Calculations on ordered Hf₀.₅Zr₀.₅Se₂ (No. 13) with r2SCAN+D3(BJ) yield an orientationally averaged effective hole mass (harmonic average) of 0.544 m₀.